Simulation summary

Formula & Space group & Case & Method & Remark & Result & observed \\
\hline
the gas-phase dissociative electron attachment e⁻ + dmae → (CH3)2NCH2CH2 + O⁻ & - & parent molecule: 2-dimethylaminoethoxyl radical & r2SCAN-D4//ωB97X-D3(BJ) & not checked against measurements & E$_{th}$ (thermochemical, 0 K) 2.72 eV & - \\
polar orthorhombic (Pca21) Hf0.5Zr0.5O2 with V on 12.5% of the cation sites and N on 6.25% of the anion sites & - & stress-free, one quasi-random Hf14Zr14V4O60N4 cell & LDA & not checked against measurements; uncertain, as one strain is very soft & B$_{H}$ 187 GPa; modulus of rigidity (Hill average) 88 GPa & - \\
titanium disilicide & Fddd & $\mathrm{Nb_{Ti}}$ center & r2SCAN & - & QTAIM atomic charge q(Nb) 0.84 e; atomic magnetic moment of niobium 0.0 Bohr magnetons; relaxation volume 1.8 Å^3; closest Nb-Si contact 2.58 Å; closest Nb-Ti contact 3.19 Å & - \\
surface reaction Al(CH$_{3}$)$_{2}$ClF* → Al(CH$_{3}$)$_{2}$Cl* + F* on the Al-terminated γ-TiAl(110) surface & - & - & rev-vdW-DF2 & - & length of the breaking Al-F bond in the transition state 2.48 Å; magnitude of the TS imaginary frequency with the slab atoms held fixed 168 cm^-1; transition-state net Bader charge of the adsorbate -1.14 e; ZPE correction to the forward barrier -0.04 eV & - \\
gaseous GeMeEt & - & name: ethyl(methyl)germanium & ωB97X-D3(BJ) & - & Ge(center)–C(ligand) distance 1.990 Å; angle C-Ge-C 96 ° & - \\
In-substituted wurtzite AlN (8.33% cation-site substitution) & - & (0001) film, in-plane biaxial strain -3%, a single quasi-random Al$_{44}$In$_{4}$N$_{48}$ configuration & LDA & not checked against measurements & cell parameter a 3.028 Å; cell parameter c 5.096 Å & - \\
non-crystalline TiO$_{2}$ with 4.1 surface OH groups per square nanometer & - & reaction C5H13O2Si* + H* → C3H8 + C2H6O2Si* at a full inhibitor layer of trimethoxy(propyl)silane (bound by Si(nPr)(OMe)3 + H* → SiC5H13O2* + CH4O; 2.0 per nm²), slab cell with a surface area of 1.46 nm² & ωB97M-V//r2SCAN+rVV10 & r2SCAN+rVV10 missed its lab check on layers' densities and losses; a higher saddle may lie on the way; one patch of a glass that a learned potential made; other bonds change too & barrier height 2.23 eV & - \\
Li_ad on free-standing ML 2H-WSe$_{2}$ & - & - & HSE06 & such sites, shapes and spins missed their lab check & total spin magnetisation (q = +1) 0.0 Bohr magnetons; nearest-neighbor Li–Se distance in charge state +1 2.50 Å; Li atom height h relative to the outer atomic plane of the sheet at charge +1 1.57 Å; net Bader charge of Li in the +1 charge state 0.90 e; total spin magnetisation (q = 0) 1 Bohr magnetons; nearest-neighbor Li–Se distance in charge state 0 2.45 Å & - \\
YF$_{3}$(010) slab & - & reaction Y(C2H5)2* + F* → Y vacancy + YF(C2H5)2(g) at a top Y atom (originally bonded to 8 F), A = 1.66 nm² per surface cell & RPBE//r2SCAN+rVV10 & not checked against measurements & E$_{des}$ of the etch product 2.42 eV & - \\
cobalt (11-28) & P6$_{3}$/mmc & non-reconstructed, misoriented from the (0001) plane & PBEsol & not checked against measurements & specific surface energy 3.0 J/m2 & Co (Fm-3m): mean surface energy = 2.282 J/m² (high temperature, near melting point) \\
the reaction Rh(CH2CHCH2)2* → Rh(CH2CHCH2)(CH2CHCH)* + H* on Rh(111) & - & - & harmonic transition-state theory on r2SCAN+rVV10//rev-vdW-DF2 & the same calculation in rev-vdW-DF2 missed its lab check on barriers; the slab's lower magnetic state isn't used & log10 k$_{fwd}$ (s⁻¹) at 200 °C 10.7; log10 k$_{fwd}$ (s⁻¹) at 300 °C 11.0; log10 k$_{fwd}$ (s⁻¹) at 400 °C 11.3; log10(k$_{rev}$/s⁻¹) at 300 °C, per site at unit coverages 5.1 & - \\
a-In–Ga–Zn–O with cation ratio In:Ga:Zn = 1:3:2 & - & Zn atom (bonded to 4 O; 2.77 Å from the defect) at an O vacancy holding one H (charge -1; as H on metal; the missing O was bonded to 1 Ga and 3 Zn; nearest metals Ga at 1.6 Å, Zn at 1.6 Å, Ga at 2.0 Å, Ga at 3.2 Å and Ga at 3.3 Å) & LAK on r2SCAN geometries & such values missed their lab check; a learned potential made the glass; it may ionize in a larger cell; metals trap two of the electrons, and in HSE06 such forms are almost never as stable as charge +1 & C_Q(⁶⁷Zn) -22.2 MHz & - \\
RuO$_{2}$* on O-precovered Ru(0001), 3.9 O nm⁻² & - & lateral cell area: 1.02 nm² & rev-vdW-DF2 & the layer rearranges into a higher form than its reference, and a lower one may exist & net Bader charge of the adsorbate -0.83 e; work function shift upon adsorption 0.25 eV; highest harmonic wavenumber of the adsorbate 630 cm^-1 & - \\
hydroxylated wurtzite ZnO(10-10), with 3.0 terminal OH, 3.0 bridging OH and 3.0 H2O per nm² & - & reaction O-H* + SiMe3(NMe2) → O-SiMe3* + HNMe2 (first ligand exchange), lateral cell area of 1.34 nm² & rev-vdW-DF2//r2SCAN+rVV10 & r2SCAN+rVV10 missed its lab check on barriers & ΔE‡ (from the adsorbed state) 0.62 eV; E$_{TS}$ relative to separated reactants -0.05 eV; reverse activation barrier measured from the adsorbed final state 0.65 eV; overall kinetic barrier for reaction and desorption (largest cumulative climb between any state and a later one) 0.62 eV & - \\
In in place of one Cu atom 5.4 Å below the Cu(100) surface & - & - & RPBE on rescaled rev-vdW-DF2 geometries & the same calculation in rev-vdW-DF2 missed its lab check on pure metals & substitution energy of In for Cu (In referenced to gas-phase InH$_{3}$ minus 3/2 H$_{2}$, Cu to solid Cu) -1.37 eV & - \\
Si(111) with a full layer of H, one on each top Si atom & - & etch step (*Si)GeBr3 + H(g) → *Si• + GeHBr3(g) (H• breaking the last Ge-Si back bond, from the Ge side), A = 1.15 nm² per surface cell & r2SCAN+rVV10 & not checked against measurements; its electronic state is in doubt & reaction energy before product desorption, relative to the separated reactants -0.88 eV; E$_{des}$(product) 0.35 eV & - \\
the reaction Co(CO)3(NO)(g) + 2 SiH3CH3(g) → CoSi2(s) + 3 CO(g) + 2 H2(g) + NO(g) + 2 CH4(g) & - & - & ωB97M-V with measured sublimation enthalpies and rev-vdW-DF2's formation energy of the solid & this method missed its lab check & reaction enthalpy at 298 K -1.57 eV & - \\
a-In–Ga–Zn–O with cation ratio In:Ga:Zn = 2:3:1 & - & O atom (bonded to 1 In and 2 Ga; 2.45 Å from the defect) at interstitial H (charge -1; as H on metal; nearest metals Zn at 1.6 Å, Ga at 1.9 Å, Zn at 2.3 Å, Ga at 2.8 Å and Ga at 3.0 Å) & HSE06 on r2SCAN geometries & such values missed their lab check; a learned potential made the glass; usually not the lowest form at this charge & electric quadrupole coupling constant C_Q of the O-17 nucleus 5.73 MHz & - \\
gaseous GeMe3(tBu) & - & - & PBE0-D3(BJ) & - & permanent dipole moment 0.05 D; orbital energy of the HOMO -7.11 eV; calculated HOMO–LUMO gap 6.83 eV; vibrational zero-point energy 606.4 kJ/mol; standard molar entropy at 298 K 461 J/(mol K); calculated harmonic wavenumber of the strongest IR absorption band 832 cm^-1 & - \\
gold & Fm-3m & tantalum on the gold sublattice at the γ$_{us}$ configuration for (111) slip by 1/6[11-2] & PBEsol on r2SCAN geometries & not checked against measurements & ΔE$_{seg}$ (site adjacent to the fault plane, nearest position, negative = segregation favored) 0.125 eV; segregation energy at the lowest-energy site near the fault (negative = bound) 0.007 eV & - \\
the aqueous cleavage of the Si-C bond of Si(OH)3-CH3 (a cluster model of a low-k organosilicate) by two HF & - & 3 further explicit waters, etchant at 1 mol/L, its parts already together, an alternative to the lowest path found, dissociative path & ωB97M-V/SMD//B3LYP-D4 & this method missed its lab check; rough, as a constrained structure stands in for a saddle & overall free-energy barrier ΔG‡ (25 °C, largest climb from the reactants or any earlier minimum) 174.2 kJ/mol & - \\
unsupported 8-cation-layer HfO$_{2}$ (-101) slab cleaved from the monoclinic P21/c phase & - & NH$_{3}$ coverage of 1 per 35 Å² on each side & r2SCAN+rVV10 & the same calculation in HSE06 missed its lab check; sensitive to the arrangement of H; the k-mesh can miss a band edge & IP (bulk VBM, higher-vacuum-level side) 6.39 eV; ionization energy from the bulk VBM at the surface with the lower vacuum level 5.60 eV & - \\
dissociation of Ta(O)H$_{2}$⁻ into Ta(O)H⁻ and H in the gas phase & - & - & ωB97M-V//ωB97X-D3(BJ) & not checked against measurements; a ground state's spin is unsure; spin-contaminated & dissociation energy at 0 K 3.26 eV & - \\
α-alumina & - & $\mathrm{Vac_{Al}}$ center, charge +3, spin 2, about C1 symmetry, nucleus: O with 3 Al at 1.84 to 1.94 Å, 2.73 Å from the atom with the most spin & r2SCAN on HSE06 geometries & a lower, rearranged state exists; the state is in doubt; the ground state is unsure; in a test radical the isotropic part was over 25% off the all-electron value & isotropic part of the ¹⁷O hyperfine tensor -21.1 MHz; anisotropic ¹⁷O hyperfine coupling constant b (A∥ = a + 2b) -25.3 MHz & - \\